DFT results

rev-vdW-DF2//r2SCAN+rVV10 predicts that the reaction PhCOOH → C7H5O2* + H* (by O-H scission, with the H going to the surface's N; PhCOOH = benzoic acid) on TiN (100), bare (1.16 nm² cell) (remark: r2SCAN+rVV10 missed its lab check on barriers; a structure isn't fully relaxed; the path was followed in a higher electronic state) has a barrier height measured from the adsorbed state of 0.19 eV and a transition-state energy referenced to the reactants at infinite separation of -1.25 eV.
HSE06-D3(BJ)//r2SCAN+rVV10 with a ωB97M-V cluster correction gives the etch step (*Ge)(*GeH)(*Si)SiF + HF(g) + H2O(g) → (*Ge)(*GeH)SiF2 + *SiH + H2O(g) (HF breaking the Si-Si back bond, with H2O as the proton's relay) on Si0.5Ge0.5(100)-(2×1):H (one H per dimer atom) (at the Si that starts bonded to F at 1.61, Si at 2.36, Ge at 2.40 and Ge at 2.46 Å, whose 2.36 Å bond breaks, 1.22 nm² cell) (remark: r2SCAN+rVV10 missed its lab check on barriers; one random arrangement of the alloy) a barrier height ΔE‡ above the adsorbed pre-reaction complex of 1.30 eV, a ΔE‡ measured from the separated reactants of 0.49 eV and an energy barrier for the back reaction from the adsorbed product complex of 1.80 eV.
r2SCAN+rVV10 gives the reaction MoOF3* + H2 → MoHOF2* + HF on β-Si3N4(0001) with 6.0 OH and 6.0 NH per nm², carrying the product of O-H* + MoOF4 → O-MoOF3* + HF (1.50 nm² cell) (remark: not checked against measurements; the precursor's own reaction is doubtful; the slab has a lower form) a barrier height measured from the adsorbed state of 1.64 eV, a transition-state energy referenced to the reactants at infinite separation of 1.54 eV, an E(adsorbed products) − E(separated reactants) of 0.87 eV, an energy of the separated products relative to the separated reactants of 1.60 eV, a net reaction energy with reactants and products at infinite separation and the surface annealed of 1.47 eV and a reaction energy for desorption of the gaseous product of 0.74 eV.
HSE06-D3(BJ)//r2SCAN+rVV10 predicts that the reaction O-Hf(C5H5)(OH)2* + H2O → O-Hf(OH)3* + CpH (co-reactant's ligand exchange; following O-H* + HfCp(NMe2)3 → O-Hf(C5H5)(NMe2)2* + HNMe2 and then O-Hf(C5H5)(NMe2)2* + H2O → O-Hf(C5H5)(NMe2)(OH)* + HNMe2 and then O-Hf(C5H5)(NMe2)(OH)* + H2O → O-Hf(C5H5)(OH)2* + HNMe2; the grafted Hf is bonded to one O of the surface) on alpha-cristobalite SiO2 (101) surface, single silanol coverage 4.9 /nm² (1.63 nm² cell) (remark: r2SCAN+rVV10 missed its lab check on barriers; a higher saddle may lie on the way) has a ΔE‡ (from the adsorbed state) of 1.40 eV, an apparent barrier referenced to separated reactants of 0.66 eV and a reverse barrier height with respect to the products in their adsorbed state of 0.66 eV.
r2SCAN+rVV10 predicts that the reaction O-H* + SnCl4 → O-SnCl3* + HCl on a-HfO2 with an OH site density of 6.7 sites/nm² (1.19 nm² cell) (remark: this method missed its lab check on barriers; a lower path may exist; one patch of a glass that a learned potential made; the saddle may be that of another motion) has a barrier height measured from the adsorbed state of 1.50 eV and a transition-state energy referenced to the reactants at infinite separation of -0.74 eV.
rev-vdW-DF2//r2SCAN+rVV10 gives the reaction Ge2H6(g) → Ge2H5* + H* (dissociative adsorption) at two neighbouring top atoms (bare Si and bare Si) on otherwise H-covered Si(111) (1.15 nm² cell) (remark: r2SCAN+rVV10 missed its lab check on barriers) a ΔE‡ (from the adsorbed state) of 0.09 eV, an apparent barrier referenced to separated reactants of -0.52 eV and a reverse barrier height Eb,rev of 2.24 eV.
HSE06-D3(BJ)//r2SCAN+rVV10 gives the etch step (*Ge)3GeH + HBr(g) → (*Ge)3GeBr + H2(g) (HBr replacing H) on Ge(111), with one H on each top Ge atom (1.25 nm² cell) (remark: r2SCAN+rVV10 missed its lab check on barriers) a barrier height ΔE‡ above the adsorbed pre-reaction complex of 1.07 eV, a ΔE‡ measured from the separated reactants of 0.86 eV, an energy barrier for the back reaction from the adsorbed product complex of 1.86 eV and a ΔE_overall (maximum of later-state minus earlier-state energy, incl. desorption) of 1.07 eV.
rev-vdW-DF2//r2SCAN+rVV10 predicts that the etch step *Mo + *Cl → MoCl(g) (the Mo is an adatom, and takes Cl from the terrace) on (110) surface of molybdenum carrying 0.9 Cl per nm² on the terrace (1.12 nm² cell) (remark: not checked against measurements; a higher saddle may lie on the way) has an energy barrier of 0.58 eV and an energy barrier of the back reaction from the adsorbed products of 0.06 eV.
rev-vdW-DF2//r2SCAN+rVV10 gives the reaction MoO2Cl2 → MoCl* + O* + O* + Cl* (in which further bonds part too) on clean tungsten (110) surface (1.13 nm² cell) (remark: r2SCAN+rVV10 missed its lab check on barriers; a higher saddle may lie on the way; a lower path may exist; other bonds change too; the adsorbed molecule has a nearly broken bond) a barrier height measured from the adsorbed state of 0.22 eV.
rev-vdW-DF2//r2SCAN+rVV10 gives the reaction C3H7Cl2OSi* + H2 → C3H8Cl2OSi + H* at a full inhibitor layer of trichloro(propyl)silane (bound by Si(nPr)Cl3 + H* → SiC3H7Cl2* + HCl; 2.7 per nm²) on a-Al2O3 with an OH site density of 7.2 sites/nm² (1.11 nm² cell) (remark: r2SCAN+rVV10 missed its lab check on layers' densities and losses; one patch of a glass that a learned potential made; the slab has a lower form) a barrier height measured from the adsorbed state of 2.18 eV, a transition-state energy referenced to the reactants at infinite separation of 2.05 eV, an E(adsorbed products) − E(separated reactants) of 2.02 eV, an energy of the separated products relative to the separated reactants of 2.28 eV and a reaction energy for desorption of the gaseous product of 0.26 eV.
HSE06-D3(BJ)//r2SCAN+rVV10 gives the reaction C3H8(g) → CH(CH3)2* + H* (dissociative adsorption) at two neighbouring atoms of a step's edge (bare Si and bare Si) on otherwise H-terminated 4H-SiC(000-1) with bilayer steps (2.62 nm² cell) (remark: r2SCAN+rVV10 missed its lab check on barriers; a spin crossing wasn't calculated; a structure isn't fully relaxed) a ΔE‡ (from the adsorbed state) of 0.93 eV and an energetic span δE, max(Ej − Ei) with state j after state i of 0.93 eV.
r2SCAN+rVV10 gives the reaction Ru(cymene)(chd) → C16H21Ru* + H* (by C-H scission; Ru(cymene)(chd) = (1,3-cyclohexadiene)(p-cymene)ruthenium) on a-WO3 with 4.1 OH/nm² (W native oxide model) (1.46 nm² cell) (remark: this method missed its lab check on barriers; a lower path may exist; an electron probably moves on adsorption; one patch of a glass that a learned potential made; the adsorbed molecule is an ion) a barrier height measured from the adsorbed state of 1.58 eV.